r2SCAN predicts that PbHg4Se5 (space group Imm2, No. 44) has an electron effective mass m* of 0.49 mₑ.
r2SCAN predicts that In2AlGaTeSe3 (space group Cm, No. 8) has an electron effective mass m* of 0.27 mₑ.
r2SCAN predicts that GaAuO3 (space group Cmmm, No. 65) (remark: doubtful) has an electron effective mass m* of 1.74 mₑ.
r2SCAN gives K2TeBr4I2 (space group I4/m, No. 87) an electron effective mass m* of 0.63 mₑ.
TASK gives CaPb2Br5Cl (space group Cm, No. 8) an electron effective mass m* of 0.72 mₑ.
PBEsol predicts that Li3TaS4 (space group P-43m, No. 215) (remark: doubtful) has an electron effective mass m* of 1.36 mₑ.
PBEsol gives MgWO4 (magnesium tungsten oxide) (space group I41/a, No. 88) an electron effective mass m* of 1.53 mₑ.
HSE06 predicts that Si2ClF5 (space group I4mm, No. 107) has an electron effective mass m* of 1.11 mₑ.
r2SCAN gives MgCd3Se2S2 (space group Cmm2, No. 35) an electron effective mass m* of 0.17 mₑ.
mBEEF predicts that Rb2Cs2ThO4 (space group C2/m, No. 12) has an electron effective mass m* of 0.65 mₑ.
PBEsol gives Be2Zn2Se3S (space group Cm, No. 8) (remark: doubtful) an electron effective mass m* of 0.51 mₑ.
MGGAC predicts that InGa2BPN3 (space group Cm, No. 8) has an electron effective mass m* of 0.21 mₑ.
PBEsol predicts that CsRbYInO4 (space group P2/m, No. 10) has an electron effective mass m* of 0.31 mₑ.
BEEF-vdW gives InAl4P4As (space group R3m, No. 160) an electron effective mass m* of 0.36 mₑ.
LDA+U gives RbNa2AgO2 (space group Pnnm) an electron effective mass m* of 0.81 mₑ.
r2SCAN predicts that Ag2SbAlTe4 (space group I-4, No. 82) has an electron effective mass m* of 0.54 mₑ.
SCAN+rVV10 gives NbVO5 (space group P21/m, No. 11) (remark: doubtful: the cell isn't fully relaxed) an electron effective mass m* of 1.23 mₑ.
rev-vdW-DF2 predicts that Li4AuNI2 (space group Immm, No. 71) has an electron effective mass m* of 0.25 mₑ.
WC predicts that CaSnN2 (space group P4/nmm, No. 129) has an electron effective mass m* of 0.24 mₑ.
r2SCAN predicts that GaNbO4 (space group F-43m) (remark: doubtful) has an electron effective mass m* of 0.83 mₑ.
HSE06 predicts that Ca3SiO5 (tricalcium silicate) (space group P-43m, No. 215) has an electron effective mass m* of 0.44 mₑ.
r2SCAN predicts that B3PAsSb (space group P3m1, No. 156) has an electron effective mass m* of 0.30 mₑ.
PBEsol gives BaTiN2 (space group P4/nmm, No. 129) (remark: doubtful) an electron effective mass m* of 0.22 mₑ.
r2SCAN+D3(BJ) predicts that Cs4Sn4BrCl11 (space group Pm) has an electron effective mass m* of 0.91 mₑ.
PBEsol gives NaAgPbSnCl6 (space group R3, No. 146) an electron effective mass m* of 0.97 mₑ.
PBEsol predicts that Zn7S3SeTe3 (space group R3m, No. 160) (remark: doubtful: the gap is so narrow that the bands may be inverted) has an electron effective mass m* of 0.10 mₑ.
PBEsol predicts that Sc5InN6 (space group P-3m1, No. 164) (remark: doubtful: the gap is so narrow that the bands may be inverted) has an electron effective mass m* of 0.33 mₑ.
r2SCAN+D3(BJ) gives Bi4Se4ICl3 (space group Cm, No. 8) an electron effective mass m* of 0.35 mₑ.
r2SCAN+D3(BJ) gives Ba2IBr3 (space group P-4m2, No. 115) (remark: doubtful) an electron effective mass m* of 0.76 mₑ.
HSE06 gives BeAg2GeO4 (space group I-4, No. 82) an electron effective mass m* of 0.35 mₑ.
PBEsol gives SrTiIrIn (space group F-43m) (remark: doubtful) an electron effective mass m* of 1.15 mₑ.
LDA gives MgSnN2 (magnesium tin nitride) (space group I-42d, No. 122) an electron effective mass m* of 0.15 mₑ.